Simulation summary

Crystal	Space group	Case	Theory	Remark	Thermoelectric power at room temperature and a carrier density of 1e+18 cm⁻³ [uV/K]	Thermoelectric power at room temperature and a carrier density of 1e+19 cm⁻³ [uV/K]	Thermoelectric power at room temperature and a carrier density of 1e+20 cm⁻³ [uV/K]	Thermoelectric power at room temperature and a carrier density of 1e+21 cm⁻³ [uV/K]
BaLu2O4	Pnma	electrons	r2SCAN+SOC	-	-444	-251	-92	-20
WO3	P63/mcm	n-type carriers	r2SCAN+SOC	-	-393	-207	-94	-32
AgScP2Se6	P-31c	electrons	HSE06+SOC	-	-684	-486	-286	-97
Mg2Y3Sb3O14	R-3m	holes in the valence band	HSE06+SOC	-	719	521	324	140
CdAg2SiSe4	I-42m	holes in the valence band	HSE06+SOC	-	590	393	201	62
Ti2HfO6	C2/m	holes in the valence band	HSE06+SOC	-	634	440	272	158
SrN2H4	I41/amd	holes in the valence band	HSE06+SOC	-	714	516	321	147
orthorhombic TaLaO4	-	n-type carriers	HSE06+SOC	-	-582	-386	-210	-91
HfBe5	P6/mmm	electrons	r2SCAN+SOC	The undoped crystal's own electrons and holes change the coefficient by 10 μV/K or more up to 10²¹ per cm³ at 300 K, up to 10²¹ at 600 K and up to 10²¹ at 900 K, and the second set's often at heavier doping and lower temperature too. Those values, of which some even have their sign reversed, hang on the overlap, and on giving electrons and holes the same relaxation time. HSE06 gives these bands no gap	10	10	10	9
BaTe2F10	C2/c	holes in the valence band	HSE06+SOC	-	726	528	332	153
In2Sr3O6	I4/mmm	holes in the valence band	r2SCAN+SOC	-	558	360	174	40
Bi5CuS8	C2	holes	HSE06+SOC	-	524	332	156	37